Computed values

Crystal  Space group  Theory  Result
MoMnAlC  P-3m1  r2SCAN with spin–orbit coupling  MAE per unit volume 0.096 MJ/m³; magnetocrystalline anisotropy energy 0.029 meV per magnetic atom
tetragonal AgPt6V  P4/mmm  r2SCAN with spin–orbit coupling  MAE per unit volume -0.67 MJ/m³; magnetocrystalline anisotropy energy -0.51 meV per magnetic atom
monoclinic Ir2NiMg  C2/m  r2SCAN with spin–orbit coupling  MAE per unit volume 0.40 MJ/m³; magnetocrystalline anisotropy energy 0.14 meV per magnetic atom
monoclinic CoMgSc3  P2_1/m  r2SCAN with spin–orbit coupling  MAE per unit volume 0.070 MJ/m³; magnetocrystalline anisotropy energy 0.047 meV per magnetic atom
trigonal Mo2CrRbO8  P-3m1  r2SCAN with spin–orbit coupling  MAE per unit volume 0.080 MJ/m³; magnetocrystalline anisotropy energy 0.10 meV per magnetic atom
tetragonal ZnCoZr4  P4/mcc  r2SCAN with spin–orbit coupling  MAE per unit volume -0.35 MJ/m³; magnetocrystalline anisotropy energy -0.25 meV per magnetic atom
orthorhombic InPd14Rh  Amm2  r2SCAN with spin–orbit coupling  MAE per unit volume 0.50 MJ/m³; magnetocrystalline anisotropy energy 0.75 meV per magnetic atom; anisotropy field Ba 4.9 T; magnetic hardness parameter κ 3.07; theoretical maximum energy product 13 kJ/m³
FeCo5Ni2  I4/mmm  r2SCAN with spin–orbit coupling  MAE per unit volume -0.57 MJ/m³; magnetocrystalline anisotropy energy -0.039 meV per magnetic atom
tetragonal FeAgBr4  P-42c  r2SCAN with spin–orbit coupling  MAE per unit volume -0.0041 MJ/m³; magnetocrystalline anisotropy energy -0.0048 meV per magnetic atom
orthorhombic RuNiFeTa  Pmmm  r2SCAN with spin–orbit coupling  MAE per unit volume 0.35 MJ/m³; magnetocrystalline anisotropy energy 0.12 meV per magnetic atom; anisotropy field Ba 1.5 T; magnetic hardness parameter κ 1.13; theoretical maximum energy product 68 kJ/m³
orthorhombic Al2FeY  Cmcm  r2SCAN with spin–orbit coupling  MAE per unit volume 0.48 MJ/m³; magnetocrystalline anisotropy energy 0.22 meV per magnetic atom; anisotropy field Ba 3.6 T; magnetic hardness parameter κ 2.31; theoretical maximum energy product 22 kJ/m³
tetragonal PtNi2Co  I-4m2  r2SCAN with spin–orbit coupling  MAE per unit volume 0.91 MJ/m³; magnetocrystalline anisotropy energy 0.091 meV per magnetic atom; anisotropy field Ba 2.4 T; magnetic hardness parameter κ 1.14; theoretical maximum energy product 176 kJ/m³
Co2Ni5Rh5  C2/m  r2SCAN with spin–orbit coupling  MAE per unit volume 1.12 MJ/m³; magnetocrystalline anisotropy energy 0.15 meV per magnetic atom; anisotropy field Ba 2.8 T; magnetic hardness parameter κ 1.17; theoretical maximum energy product 202 kJ/m³
triclinic Pt6Ni2Co  P-1  r2SCAN with spin–orbit coupling  MAE per unit volume 0.98 MJ/m³; magnetocrystalline anisotropy energy 0.26 meV per magnetic atom; anisotropy field Ba 4.3 T; magnetic hardness parameter κ 1.94; theoretical maximum energy product 65 kJ/m³
monoclinic Cr2La2C2N  C2/m  r2SCAN with spin–orbit coupling  MAE per unit volume 0.022 MJ/m³; magnetocrystalline anisotropy energy 0.0070 meV per magnetic atom
orthorhombic VPN3  Amm2  r2SCAN with spin–orbit coupling  MAE per unit volume 0.0098 MJ/m³; magnetocrystalline anisotropy energy 0.0037 meV per magnetic atom